Simulation summary

Calculations on the thallium lead ruthenium oxide TlPbRu2O7 (Imma, orthorhombic) with r²SCAN yield a net spin moment of 0.0 Bohr magnetons per atom.

Calculations on MgTiGe3O9 (R-3) with DD-r²SCANH with spin-orbit coupling yield a calculated VBM–CBM gap of 4.8 eV.

With GGA-PBEsol, we obtain for the (110) surface plane of intermetallic Ca2Cu2Zn (Immm, orthorhombic) a work function φ of 2.7 eV.

Calculations on Hf2ZrGe3Sb2Te (P4/nmm, tetragonal) with r²SCAN+rVV10 yield a ρ of 9.19 g/cm³, a decomposition energy ΔE_d (compound minus competing phases) of 17 meV per atom, an atomization energy per atom of 5.07 eV per atom and a DOS at E_F of 0.33 per eV per atom.